Task: estimate the HSE result for a N substitutional on O paired with interstitial F in alpha-quartz SiO2 (charge +1, spin 1/2, about C1 symmetry, nucleus: O with 2 Si at 1.59 to 1.63 Å, 2.64 Å from the atom with the most spin).
Answer: l = 1 component of the spin population in the atom's PAW sphere 0.011 electrons

Task: estimate the scalar-relativistic r²SCAN result for the krypton–tantalum neutral-atom pair in isolation (lowest electronic state found, interaction energy divided by the bare nuclear Coulomb repulsion) (remark: not checked against measurements; lacks spin-orbit coupling, which matters here).
Answer: screening function of the repulsive pair potential at 1.8 Å 0.000435, screening function of the repulsive pair potential at 2 Å 0.000216, screening function of the repulsive pair potential at 2.2 Å 0.000104, screening function of the repulsive pair potential at 2.4 Å 5.05e-05, screening function of the repulsive pair potential at 2.6 Å 2.73e-05 and screening function of the repulsive pair potential at 2.8 Å 1.51e-05

Task: estimate the PBEsol with spin–orbit coupling + Boltzmann transport result for P-3m1 Pt2Al3(01-12) with 8.0 O atoms per nm², deposited at random and annealed (2 structures sampled and averaged, surface repeat unit of 151 Å²) (remark: the same calculation in r2SCAN missed its lab check on pure metals).
Answer: drift-momentum loss fraction 1 − p on electron scattering (specular = 0) 0.847, (ρ_film − ρ0)·t/2 for a thick film with two identical surfaces, averaged over current directions 25.30 μΩ cm nm, dρ/d(1/t) per surface in the thick-film limit, J ∥ [2-1-10] 20.20 μΩ cm nm and dρ/d(1/t) per surface in the thick-film limit, J ∥ [01-1-1] 30.41 μΩ cm nm

Task: estimate the vdW-DF2 result for butanal adsorbed on Co(0001), with a full layer of H in fcc hollows (coverage 1.19 per nm², reacted: C4H9O (with H from the surface, on Co)) (remark: not checked against measurements; other products may be lower).
Answer: reactive adsorption energy from the gas (negative if exothermic) -0.75 eV

Task: estimate the ωB97M-V//ωB97X-D3(BJ) result for the gas-phase abstraction Rh(cod)Cp + CH3 → Rh(cyclo[CH2CH2CHCHCH2CHCHCH])Cp + CH4 (cod: 1,5-cyclooctadiene) (remark: this method missed its lab check on activation energies).
Answer: ΔH‡ (298 K, doublet path, vs. separated reactants) 34.9 kJ mol⁻¹

Q: What does HSE06 on r²SCAN geometries give for a Zn atom (bonded to 5 O at 1.94 to 2.41 Å) in amorphous In-Zn mixed oxide with a molar In-to-Zn ratio of 1:5 (no defects, quench #2) (remark: such values missed their lab check; a learned potential made the glass; the sign means little, as η is near 1)?
A: The ⁶⁷Zn quadrupolar coupling constant C_Q is -23.0 MHz.

Q: What does HSE06 on r²SCAN geometries give for an O atom (neighbours Ga at 1.94 Å (which has 4 O), Ga at 2.00 Å (4 O), Ga at 2.01 Å (4 O); 1.81 Å from the defect) at an O vacancy (charge +1; the missing O was bonded to 3 Ga; nearest metals Ga at 1.8 Å, Ga at 2.0 Å, Ga at 2.2 Å, Zn at 2.9 Å and Ga at 2.9 Å) in amorphous In-Ga-Zn oxide (In:Ga:Zn = 1:4:1) (remark: not checked against measurements; a learned potential made the glass; it may ionize in a larger cell; this form is never the stable one in HSE06)?
A: The ¹⁷O Fermi contact term is -125 MHz, the smallest-magnitude principal value of the ¹⁷O hyperfine tensor is -118 MHz, the ¹⁷O hyperfine coupling Ayy (intermediate-magnitude principal value) is -119 MHz and the ¹⁷O hyperfine tensor eigenvalue of greatest magnitude is -137 MHz.

Task: estimate the PBEsol + Boltzmann transport with a constant mean free path result for HfNi4P2 (P42/mnm) (r2SCAN structure) (remark: the same calculation in r2SCAN missed its lab check).
Answer: apparent carrier density 1/(e·abs(⟨RH⟩)) at 295 K 10.3 ×10²² cm⁻³ and μH/λ at 295 K (mean free path λ in nm) 0.507 cm²/(V s)

Q: What does rev-vdW-DF2 give for Ni(CH3NC(CH3)NCH2)(Me-amd) adsorbed on Ni/Si-terminated NiSi(111) (Me-amd: N,N'-dimethylacetamidinate)?
A: The shortest Ni-Si distance (adsorbate Ni, surface Si) is 2.19 Å, the shortest bond from adsorbate Ni to surface Ni is 2.59 Å, the shortest C-Si distance (adsorbate C, surface Si) is 1.94 Å, the shortest N-Si distance (adsorbate N, surface Si) is 1.84 Å, the shortest N-Ni distance (adsorbate N, surface Ni) is 2.04 Å and the longest C-N bond length in the adsorbate is 1.47 Å.

Q: What does LAK on r²SCAN geometries give for an O atom (bonded to 1 In and 3 Zn; 3.34 Å from the defect) at an O vacancy holding one H (charge +1; as H on metal; the missing O was bonded to 2 In and 2 Zn; nearest metals Zn at 1.8 Å, Zn at 1.9 Å, In at 2.2 Å, In at 2.6 Å and Ga at 3.4 Å) in amorphous indium gallium zinc oxide with an atomic ratio of In:Ga:Zn = 2:1:2 (remark: such values missed their lab check; a learned potential made the glass; the sign means little, as η is near 1)?
A: The ¹⁷O C_Q is -1.87 MHz.

Q: What does harmonic transition-state theory on RPBE//rev-vdW-DF2 give for the reaction C2H4* → CH2CH* + H* on Ir(111) precovered with 3.9 CH3C per nm² (1.03 nm² cell) (remark: any barrier to entering the layer is left out)?
A: The log10(sr) at 300 °C, with sr the reactive sticking coefficient without blocking by the layer is -7.6.

Task: estimate the HSE result for missing O atom with H added, near the boundary of amorphous HfO2 on amorphous In2O3 (2.4 Å from interface 1 on the amorphous In2O3 side) (remark: one site in one model; a lower structure may be missing; the passivant doesn't stay bonded at the defect; includes a wider rearrangement of the stack; not checked against measurements).
Answer: detachment energy of hydrogen as a free atom when the Fermi level lies at the valence band edge of amorphous In2O3 5.13 eV, energy gain on capture of a free H atom (positive if bound), Fermi level at the centre of the a-In2O3 gap 4.11 eV and energy gain on capture of a free H atom (positive if bound), Fermi level at the a-In2O3 conduction band minimum 3.09 eV

Task: estimate the r²SCAN result for an In atom (neighbours O at 2.07, 2.10, 2.13 and 2.13 Å; H at 2.27 Å; nearest metal In at 3.22 Å; 2.27 Å from the defect) at interstitial H (charge 0; as H on metal; nearest metals In at 2.3 Å, Ga at 2.3 Å, In at 2.4 Å, Ga at 2.4 Å and Ga at 2.9 Å) in amorphous indium gallium zinc oxide with an atomic ratio of In:Ga:Zn = 2:2:1 (remark: a learned potential made the glass; this method's Ga and In couplings were 30 to 70% too small in two measured radicals; the isotropic part lacks core polarization; this form is never the stable one in HSE06).
Answer: ¹¹⁵In Fermi contact hyperfine coupling -184 MHz, principal ¹¹⁵In hyperfine coupling constant of least magnitude -172 MHz, ¹¹⁵In HFCC (intermediate-magnitude principal component) -188 MHz and ¹¹⁵In HFCC (largest-magnitude principal component) -192 MHz

Q: What does transition-state theory with Eckart tunneling on PBE0-D3(BJ)//ωB97X-D3(BJ) give for the gas-phase formation of WHCl5 and SiCl(CH3)3 from WCl6 and SiH(CH3)3 via ligand exchange (remark: not checked against measurements; part of the path wasn't followed, so the barrier may be higher)?
A: The log10 rate constant (cm3 molecule-1 s-1, 100 °C, high-P limit) is -22.0, the log10 rate constant (cm3 molecule-1 s-1, 200 °C, high-P limit) is -20.4, the log10 rate constant (cm3 molecule-1 s-1, 300 °C, high-P limit) is -19.3 and the log10 rate constant (cm3 molecule-1 s-1, 400 °C, high-P limit) is -18.5.

Q: What does ωB97M-V//ωB97X-D3(BJ) give for the gas-phase dissociation CF3NF2⁻ (much stretched) → NF2CF2 + F⁻ (parent molecule: pentafluoromethylamine) (remark: not checked against measurements)?
A: The energy of dissociation at 0 K is 3.74 eV.

Task: estimate the RPBE ΔSCF on r²SCAN+rVV10 geometries result for a surface Co atom (bonded to 7 Si, and to C of the adsorbate; 0.5 Å below the adsorbate-free surface's top heavy atom) beside reacted CF2 (split into CF (on Co and Si) and F (on Si)) on bare CoSi2(111), ending in a Si-Co-Si trilayer (coverage 0.91 per nm²) (remark: its lab check passed, but had no case like this; its calibration, in a metal, may not carry over; other products may be lower).
Answer: binding energy Eb of the cobalt 2p3/2 level with respect to the Fermi energy after calibration to one experimental line 778.38 eV

Task: estimate the r²SCAN result for interstitial Cu in amorphous Na2Si2O5 (net charge +1, mean of the cells) (remark: a learned potential made the glass).
Answer: Bader charge of Cu at the start of migration 0.59 e, M_tot at the migration IS 0 Bohr magnetons, distance from Cu to its nearest atom at the start of migration 1.81 Å and strain energy of the glass in the initial state of migration 1.31 eV

Task: estimate the B2GP-PLYP-D3(BJ)//ωB97X-D3(BJ) result for the gas-phase dissociative electron attachment e⁻ + LaOCl → LaCl + O⁻ (remark: not checked against measurements; a ground state's spin is unsure).
Answer: thermochemical threshold at 0 K 6.20 eV

Q: What does PBE0-D3(BJ)//ωB97X-D3(BJ) give for the gas-phase ion-pair formation e⁻ + BMe3(AsH3) → BMe2(AsH3)⁺ + CH3⁻ + e⁻ (remark: not checked against measurements)?
A: The thermochemical threshold at 0 K is 9.26 eV.

Q: What does rev-vdW-DF2//r²SCAN+rVV10 give for GaMe3 adsorbed on fluorinated monoclinic HfO2(-111), with 18.3 F per nm² (molecularly adsorbed at 0.76 per nm²) (remark: not checked against measurements; the surface is metastable, as it has a lower form)?
A: The adsorption energy E_ads (negative = exothermic) is -0.43 eV.

Task: estimate the a mean-field microkinetic model on optB88-vdW//rev-vdW-DF2 (worse than guessing on published processes) result for thermal ALD Ru (surface: Ru(0001), pulse order: RuCp2, O2, H2) (doses: 10 Pa for 2 s then 100 Pa for 10 s then 100 Pa for 10 s, with 5 s purges) (remark: this model missed its lab check; the model has no sink for the precursor's carbon, so any that stays limits growth; no growth of Ru, with solid C favoured; that may be false, as this functional puts deposition too far uphill).
Answer: net areal density of Ru atoms added per cycle at 200 °C 0.00 atoms/nm²

Q: What does PBE0-D3(BJ)//ωB97X-D3(BJ) give for gaseous IrH2F2⁻ (singlet, anion of: difluorodihydridoiridium)?
A: The relative electronic energy of the triplet (singlet = 0) is 0.36 eV.

Task: estimate the r²SCAN+rVV10 on r²SCAN geometries result for one impact of a neutral 15 eV Ar atom on Si(100)-(2×1) surface with all dimers doubly occupied by F (one per dimer atom) (incident along the normal, aimed at a point 0.1 Å from the highest atom, which is F, on a line that passes 0.11 Å from F 1.5 Å above the top and 0.60 Å from Si at the top, slab at 0 K, at the moment of the greatest force on the projectile) (remark: not checked against measurements; one trajectory, not a mean).
Answer: relative potential energy (reference: substrate at rest, projectile far from the surface) 6.50 eV

Q: What does rev-vdW-DF2 give for the NH adsorbate on Rh(111)?
A: The shortest N-Rh distance (adsorbate N, surface Rh) is 1.97 Å and the r(N–H) within the adsorbate is 1.03 Å.

Q: What does GGA-PBEsol give for the step along [001] on the (110) surface of NiAl (Pm-3m) (vicinal (320), terrace width = 10.1 Å, step height = 1 layer, unreconstructed, minimum-energy edge termination (PBEsol, midpoint μ), CN_min = 8 (Al), Al excess vs bulk + terraces = 0.5 atoms/period, site: Al with CN = 10, r_cut = 2.98 Å)?
A: The z − z_bulk (z along the outward normal of the vicinal surface) is 0.05 Å and the average relative bond-length change Δd/d_bulk is 0.6 %.

Q: What does rev-vdW-DF2//r²SCAN+rVV10 give for H2S adsorbed on bare zinc-blende ZnS(110) (molecularly adsorbed at 0.82 per nm²) (remark: the same calculation in r2SCAN+rVV10 missed its lab check)?
A: The adsorption energy E_ads (negative = exothermic) is -0.76 eV.

Task: estimate the rev-vdW-DF2 result for the MoO(C6H6) adsorbate on Mo(110).
Answer: r(C–H) within the adsorbate 1.16 Å and r(Mo–O) within the adsorbate 2.07 Å

Q: What does ωB97M-V//ωB97X-D3(BJ) give for the gas-phase protolysis MoH2Cp2 + HCl → MoHCp2Cl + H2 (remark: this method missed its lab check on transition metals' reaction enthalpies)?
A: The H(products) − H(reactants) at 298 K is -48.2 kJ mol⁻¹, the Gibbs free energy of reaction at 100 °C and 1 bar is -39.8 kJ mol⁻¹, the Gibbs free energy of reaction at 200 °C and 1 bar is -37.7 kJ mol⁻¹, the Gibbs free energy of reaction at 300 °C and 1 bar is -35.6 kJ mol⁻¹ and the Gibbs free energy of reaction at 400 °C and 1 bar is -33.7 kJ mol⁻¹.

Task: estimate the rev-vdW-DF2 result for solid C5H10Si (SMILES C#C[Si](C)(C)C) (molecular crystal, space group P21, 6 formula units per primitive cell) (remark: this method missed its lab check on differences between like compounds; melting and decomposition are ignored; this functional's sublimation energies depend on the pseudopotentials).
Answer: log10 vapour pressure (Pa) at -100 °C -1.5, log10 vapour pressure (Pa) at -50 °C 2.0, log10 vapour pressure (Pa) at 0 °C 4.1, log10 vapour pressure (Pa) at 25 °C 4.9 and sublimation point at 1 Torr 226 K

Task: estimate the RPBE result for an Al self-interstitial in Al2Lu (Fd-3m) (remark: the same calculation in r2SCAN missed its lab check on diffusion in compounds).
Answer: migration barrier 0.13 eV and activation enthalpy of diffusion, ΔHf + ΔHm, at stoichiometry and 300 °C 3.87 eV

Task: estimate the r²SCAN+rVV10 result for the reaction [C2H3O2]* + Mo(MeCp)(CO)2(NO) → [C2H3O2]Mo(MeCp)(CO)(NO)* + CO (Mo(MeCp)(CO)2(NO) = dicarbonyl(methylcyclopentadienyl)(nitrosyl)molybdenum) at a full inhibitor layer of acetic acid (bound by AcOH + OH* → C2H3O2* + H2O; 5.4 per nm²) on amorphous Al2O3 with 7.2 OH per nm² (1.11 nm² cell) (remark: not checked against measurements; one patch of a glass that a learned potential made; the reference layer relaxed to a lower form; the slab has a lower form).
Answer: reaction energy from the separated reactants to the adsorbed products 0.66 eV and ΔE, separated reactants → separated products 0.80 eV

Task: estimate the PBE0-D3(BJ)//ωB97X-D3(BJ) result for the gas-phase dissociative ionization e⁻ + GaMeEt → GaMe⁺ + C2H5 + 2 e⁻ (remark: not checked against measurements).
Answer: thermochemical threshold at 0 K 8.95 eV